- MnFeB8 [P2/m], (110) surface, 10.0 Å film: r²SCAN (remark: doubtful) work function φ 5.00 eV